RPBE//r2SCAN+rVV10 predicts that the reaction 1/2 Br2(g) → Br(surface) on Br/Si(111), coverage 3.9 Br nm⁻², adsorbed on the clean 2×2 adatom/rest-atom reconstruction (in-plane supercell area: 1.53 nm2) (remark: r2SCAN+rVV10 missed its lab check on metals) has a mean reaction energy between zero coverage and this coverage of -1.99 eV and an incremental reaction energy, averaged from 2.6 per nm² up to this coverage of -2.04 eV.
r2SCAN+rVV10 predicts that the reaction O(g) → O(surface) on H-passivated 4H-SiC(000-1), one H on each outermost C, after 6.1 O per nm² have been taken up (in-plane supercell area: 0.98 nm2) (remark: this method missed its lab check on metals; a rebuilt layer, which a real surface needn't reach; on the hexagonally stacked one of this polytype's two terraces; this coverage is unstable against its neighbours, or a lower structure was missed) has a mean reaction energy between zero coverage and this coverage of -5.22 eV.